Calculated properties

DFT (PBE) gives MgZnSSe (space group P3m1) (+2% biaxial strain in the (0001) plane) an electron effective mass of 0.20 electron masses. r²SCAN+D4 gives Al₄AsN₃ (space group Cm, no. 8) a calculated band gap of 0.00 eV. DFT (PBEsol) gives Al₃PAs₂ (space group P6₃mc, no. 186) (constrained to the Ga₃PAs₂ lattice) a calculated smallest direct gap of 1.819 eV. DFT (PBEsol) gives Fe₃Co₃Pt₂ (space group Pmmm, no. 47) (ε_[100] = +0.75%, uniaxial) a volume of 12.1 Å³ per atom.